an O vacancy near the interface of amorphous SiO2 on amorphous InGaZnO4, 1.3 Å into the amorphous InGaZnO4 from interface 1, at a site bonded to 1 Ga + 2 In | TASK (remark: one site in one model; the glass itself may hold the carrier; not converged with the cell's size; a lower structure may be missing; the same calculation in HSE06 missed its lab check) | transition level above valence band of amorphous InGaZnO4 (+2/0) 2.00 eV
substitutional nitrogen (N_O) near the interface in an amorphous Al2O3-on-InGaZnO4 stack, both layers amorphous, 6.5 Å into the amorphous InGaZnO4 from interface 1 | TASK (remark: one site in one model; includes a wider rearrangement of the stack; the same calculation in HSE06 missed its lab check) | transition level above valence band of amorphous InGaZnO4 (+2/-1) 1.33 eV
O vacancy with Mg in place of Hf beside it near the interface of amorphous HfO2 on amorphous InGaZnO4, 0.0 Å into the amorphous HfO2 from interface 1 | TASK (remark: one site in one model; one charge is only metastable; includes a wider rearrangement of the stack; the same calculation in HSE06 missed its lab check) | transition level above valence band of amorphous InGaZnO4 (0/-1) 4.36 eV | transition level above valence band of amorphous InGaZnO4 (0/-2) 3.48 eV | transition level above valence band of amorphous InGaZnO4 (-1/-2) 2.60 eV